DFT results

Task: estimate the r2SCAN ΔSCF on r2SCAN+rVV10 geometries result for a Si atom (in C3H11HfO3Si; bonded to O and 3 C) of the adsorbed product of the step Hf-O-H* + SiMe3(NMe2) → Hf-O-SiMe3* + HNMe2 (earlier: HfCl4 binds at O-H and loses Cl as HCl, then H2O replaces the grafted group's Cl with OH, releasing HCl (three times)) on low-cristobalite SiO2 (101) facet terminated by single silanols at 4.9/nm² (adsorbate coverage of 0.61 per nm²) (remark: not checked against measurements; the product may have lower forms).
Answer: Si 2p3/2 core-level shift relative to Si bonded to N and 3 C in gas-phase SiMe3(NMe2) 0.27 eV, initial-state part of the Si 2p3/2 shift (relative to Si bonded to N and 3 C in gaseous SiMe3(NMe2)) 0.80 eV and final-state (screening) part of the Si 2p3/2 shift (relative to Si bonded to N and 3 C in gaseous SiMe3(NMe2)) -0.53 eV

Q: What does r2SCAN give for interstitial molecular O2 in amorphous gallium zinc oxide (Ga:Zn = 2:1) (void-adjacent site whose q = 0 configuration is triplet O2 with neither O metal-bound) (remark: a learned potential made the glass; not checked against measurements, and a related check on crystals missed; one site in one model)?
A: The trap depth E_c − E_t (0/2-) is 0.41 eV, the trap depth E_c − E_t (0/-) is 0.29 eV and the trap depth E_c − E_t (-/2-) is 0.53 eV.

Q: What does ωB97M-V//ωB97X-D3(BJ) give for gaseous BaCl (name: barium monochloride)?
A: The proportion of Ba 6s character in the extra electron's orbital in the optimised anion structure is 87 %, the weight of the relaxed anion's excess-electron orbital outside the span of the occupied free-atom shells is 11 % and the rms radius of the anion orbital holding the extra electron after geometry relaxation is 3.3 angstrom.

Task: estimate the rev-vdW-DF2 result for the reaction Zn(C2H5)2F* → Zn(C2H5)F* + C2H5* on Mo(110) (remark: this method missed its lab check; a bond is so stretched that an adsorbate may be little more than its pieces; only an estimate, as no saddle converged).
Answer: E_a from the adsorbed reactant 0.12 eV

Task: estimate the harmonic transition-state theory on r2SCAN+rVV10//rev-vdW-DF2 result for hydrogen abstraction from CH3CH2OH* by hfac* yielding CH3CH2O* and Hhfac* on the (111) face of iridium (Hhfac: hexafluoroacetylacetone (enol), hfac: hexafluoroacetylacetonate) (remark: the same calculation in rev-vdW-DF2 missed its lab check on barriers).
Answer: 300 °C reverse rate constant per site at unit coverages, log10(k/s⁻¹) 13.0

Q: What does transition-state theory on rev-vdW-DF2//r2SCAN+rVV10 give for the reaction [C2H5S]* + HfCl4 → Cl* + [C2H5S]HfCl3 at a full inhibitor layer of ethanethiol (bound by EtSH + OH* → C2H5S* + H2O; 3.3 per nm²), less one molecule per cell, on amorphous HfO2 surface with an OH density of 6.7 nm⁻² (1.19 nm² slab cell, gas phase at 10 Pa) (remark: not checked against measurements; from a constrained structure, not a true saddle; in the adsorbed product the ligand only bridges to the surface; one patch of a glass that a learned potential made; the true top may be higher; with estimated vibrations)?
A: The base-10 logarithm of the reverse rate coefficient in s⁻¹ at 250 °C is 7.7.

Task: estimate the HSE06 ΔSCF on r2SCAN+rVV10 geometries result for an N atom (in C6H17N2OZr; bonded to 2 C and Zr, and to Zr of the surface) of the adsorbed product of the step O-Zr(NEtMe)3* + H2O → O-Zr(NEtMe)2(OH)* + HNEtMe (earlier: Zr(NEtMe)4 binds at O-H and loses NEtMe as HNEtMe) on hydroxylated (-111) surface of monoclinic ZrO2 with 4.5 bridging OH groups per nm² (adsorbate coverage of 0.75 per nm²) (remark: its lab check passed, but had no case like this; the product may have lower forms).
Answer: N 1s core-electron binding energy (CEBE) from the adsorbate-free substrate's vacuum level on a scale anchored to one measured line 402.82 eV

Task: estimate the RPBE on rescaled rev-vdW-DF2 geometries result for Mg substituting for one Al atom at a depth of 4.2 Å in Al/Ni-terminated NiAl(110) (remark: the same calculation in rev-vdW-DF2 missed its lab check on pure metals).
Answer: E_f(Mg_Al) with respect to solid Mg and Al 0.88 eV

Q: What does PBEsol on HSE06 geometries give for an O vacancy (charge +2; 6.4 Å into the amorphous InGaZnO4 from the interface; nearest its centre are O at 1.2 Å, Zn at 2.1 Å and Zn at 2.1 Å) in a stack of bilayer of a-Al2O3 on top of a-InGaZnO4 (remark: atoms' shifts narrowly missed their lab check; one small model of the interface; includes a wider rearrangement of the stack; atoms move off their sites; the defect has rebonded away from its first site)?
A: The initial-state O 1s XPS shift produced by the defect at a single atomic site 1.2 Å from its center is 1.24 eV, the defect-induced Zn 2p core-level binding energy shift (initial-state approximation, mean of 2 atoms at 2.1 Å from the defect centre) is 0.79 eV, the initial-state In 3d XPS shift produced by the defect at a single atomic site 2.1 Å from its center is 0.66 eV, the initial-state In 3d XPS shift produced by the defect at a single atomic site 2.3 Å from its center is 0.82 eV, the initial-state O 1s XPS shift produced by the defect at a single atomic site 2.4 Å from its center is 1.24 eV and the initial-state ΔBE(O 1s) due to the defect (single atom, lower ΔBE of 2 site types 2.5 Å from defect center) is 0.62 eV.

Task: estimate the r2SCAN+rVV10 result for one H2O molecule in hydrogenated amorphous silicon carbonitride (SiCN:H) with 39% H (modelled as Si36N22C28H54) (at one cell's bottleneck, in a ring of 13 Si, 10 C and 3 N atoms, centred 1.92 Å from the nearest atom of the undisturbed glass, closest contact H to H 1.95 Å) (remark: not checked against measurements; the glass is a bond-switching model; for the intact gas, which may also react with the glass).
Answer: permeation activation energy E_P (maximum along the most favorable pathway through the glass, measured from the free gas) 0.14 eV, diffusion barrier (highest point on the lowest-barrier path through the glass, relative to the lowest-energy site) 0.73 eV and change in the permeation barrier due to zero-point motion 0.07 eV

Q: What does HSE06//r2SCAN+rVV10 give for the removal of one surface atom as H2O(g) on HCl-treated ZnO(10-10) (wurtzite, bare before treatment, 6.0 molecules adsorbed per nm²) (1.34 nm² supercell) (remark: not checked against measurements; an upper bound)?
A: The E_rem, lowest value among the sites found, any ligands sourced from the surface is 0.99 eV.

Task: estimate the scalar-relativistic r2SCAN result for an isolated pair of neutral Mn and W atoms (lowest electronic state found, head-on collision, by centre-of-mass energy) (remark: not checked against measurements).
Answer: closest-approach distance at 300 eV 0.838 angstrom, closest-approach distance at 1000 eV 0.634 angstrom and closest-approach distance at 3000 eV 0.4586 angstrom